Computed values

Q: What does r2SCAN ΔSCF on r2SCAN+rVV10 geometries give for an I atom (bonded to Hf, and to Si of the surface) of intact adsorbed HfI4 on pristine (010) facet of Pnma NiSi (smallest lattice constant b) (surface concentration Γ = 0.89 nm⁻²) (remark: not checked against measurements; the thin slab distorts; the surface is metastable, as it has a lower form; partly dissociated, with a bond stretched by over 18%; at best metastable, as a reacted form is lower)?
A: The BE(I 3d5/2) + Φ(adsorbate-free surface) − BE(I 3d5/2, I bonded to Hf in HfI4 gas) is -2.12 eV, the I 3d5/2 BE shift, initial-state part (adsorbate-free surface WF added, reference: I bonded to Hf in gas-phase HfI4) is 0.28 eV and the I 3d5/2 BE shift due to final-state effects, referenced to I bound to Hf in HfI4 vapor (WF of the adsorbate-free surface added to the BE) is -2.40 eV.

Q: What does PBEsol ΔSCF on r2SCAN+rVV10 geometries give for an I atom (in I3Si; bonded to Si; one of 3 alike) of reacted SiI4 (split into I3Si (on O) and I (on Hf)) on amorphous HfO2 surface with OH at an areal density of 6.7 nm⁻² (surface concentration Γ = 0.84 nm⁻²) (remark: not checked against measurements; one small patch, and a learned potential made the glass; other products may be lower)?
A: The ΔBE(I 3d5/2) vs. I bonded to Si in SiI4(g) is -1.79 eV.

Q: What does r2SCAN ΔSCF on r2SCAN+rVV10 geometries give for an I atom (in I2Si; bonded to Si, and to Co of the surface) of reacted SiI4 (split into I2Si (on Co and Si) and 2 × I (on Co and Si)) on bare CoSi2(111), ending in a Si-Co-Si trilayer (coverage 0.91 per nm²) (remark: not checked against measurements; other products may be lower)?
A: The BE(I 3d5/2) + Φ(adsorbate-free surface) − BE(I 3d5/2, I bonded to Si in SiI4 gas) is -1.20 eV, the I 3d5/2 BE shift, initial-state part (adsorbate-free surface WF added, reference: I bonded to Si in gas-phase SiI4) is 1.55 eV and the I 3d5/2 BE shift due to final-state effects, referenced to I bound to Si in SiI4 vapor (WF of the adsorbate-free surface added to the BE) is -2.75 eV.